DFT-PBE predicts that C1 Co1 Mg1 in #180 has a formation energy of 0.28 eV/atom.
TPSS predicts that Al2 Si2 Sr1 in #164 has a volume of 22.6 Å³/atom.